First-principles data

La2VRh3As4 (lanthanum vanadium rhodium arsenide) in P-4m2, neutral H in an interstitial position, 30 atoms per supercell, pure elements as reference
functional: r²SCAN
formation energy: 0.2 eV

ordered Sn0.0625Si0.4375Ge0.5 in P-42m, neutral Si vacancy (site 4 of 4), 32 atoms per supercell, pure elements as reference
functional: PET-OMAD-S (machine-learned potential)
formation energy: 2.4 eV

HfFe4Pt in F-43m, neutral Hf vacancy, 24-atom cell, from the pure elements
functional: SevenNet-l3i5 (machine-learned potential)
formation energy: 3.0 eV

Si6Ge5Sn in Pm, neutral Si vacancy (site 1 of 6), 24 atoms per supercell, pure elements as reference
functional: r²SCAN
formation energy: 2.8 eV

CrPt5P (chromium platinum phosphide) in P4/mmm, neutral Pt vacancy (11-fold site), 28 atoms per supercell, pure elements as reference
functional: r²SCAN
formation energy: 1.1 eV

Sr2IrN2 (strontium iridium nitride) in I4/mmm, neutral Sr vacancy, 25 atoms per supercell, pure elements as reference
functional: r²SCAN
formation energy: 3.0 eV

Sr-Au-Ag-Sn compound Sr2Au4AgSn3 in P-4m2, neutral Au vacancy (site 1 of 3), 30 atoms per supercell, pure elements as reference
functional: HSE06
remark: doubtful: it includes the strain energy of another functional's geometry
formation energy: 0.9 eV

Mo-Pt-Ni compound MoPtNi4 in F-43m, neutral Ni vacancy, 24 atoms per supercell, pure elements as reference
functional: HSE06
remark: doubtful: it includes the strain energy of another functional's geometry
formation energy: 0.2 eV

La9Co2Sn3 in P-3m1, neutral La vacancy (13-fold site), 28-atom cell, from the pure elements
functional: r2SCAN+rVV10
formation energy: 1.5 eV

Sc4InAl2N7 (scandium indium aluminum nitride) in Cm, neutral antisite In on the Al sublattice (site 2 of 2), 42 atoms per supercell, pure elements as reference
functional: r2SCAN+rVV10
formation energy: 3.0 eV

Mg14CuAl in P-6m2, neutral Mg vacancy (next to 2 Cu and 10 Mg), 48-atom cell, from the pure elements
functional: HSE06
remark: doubtful: it includes the strain energy of another functional's geometry
formation energy: 0.7 eV

Cd5ZnS4Se2 in Pmm2, neutral S vacancy (site 2 of 3), 24 atoms per supercell, pure elements as reference
functional: r²SCAN
formation energy: 3.1 eV